{"formula": "CaMg2Al6O12", "sg": "P-6", "xc": "HSE06", "total magnetic moment per atom [μB per atom]": 0.00}
{"formula": "Hf₂O₃Te", "sg": "P2₁/c", "xc": "r²SCAN+rVV10", "total magnetic moment per atom [μB per atom]": 0.00}
{"formula": "NdSc7Hf8N16", "sg": "R-3m", "xc": "r²SCAN", "remark": "4f moments left out", "total magnetic moment per atom [μB per atom]": 0.00}
{"formula": "Na2GaAlO4", "sg": "P2/m", "xc": "r²SCAN", "total magnetic moment per atom [μB per atom]": 0.00}